Computed values

Calculations on SnBiTe3 (P21/m, no. 11) with PET-MAD-S 1.6 (machine-learned potential) (remark: without LO-TO splitting) yield a highest-frequency Γ mode without LO–TO splitting of 165 cm-1.